## SrPbTi2O6 in I-42m, under biaxial strain of +2.25% in the (110) plane
SevenNet-0 (machine-learned potential) results
energy relative to the unstrained cell: -2.951 meV/atom
mean in-plane stress, positive in tension: 2.082 GPa

## CoZnO2 in P1, at the lattice parameters of MnZnO2
GGA-PBE results
remark: doubtful
density of states within about 0.4 eV of the Fermi level: 0.177 states/eV per atom
largest spin moment on one atom: 2.278 μB

## Ni2AgSn in Fm-3m
MS2 results
density of states within about 0.2 eV of the Fermi level: 0.526 states/eV per atom
mean Fermi velocity: 6.666 10⁵ m/s

## Mg2ZnO3 in C2/m, -3% biaxial strain in the (001) plane
GGA-PBEsol results
lattice constant a: 9.632 Å
lattice constant b: 2.904 Å
lattice constant c: 8.597 Å
density: 4.916 g/cm³
mean distance to the nearest neighbour: 2.056 Å
shortest distance from Zn to its first shell of neighbours: 2.072 Å